Simulation summary

| crystal | space group | functional | formation energy [eV per atom] |
|---|---|---|---|
| MgCd2Sc6Pb3 | C2/m | mBEEF | -0.42 |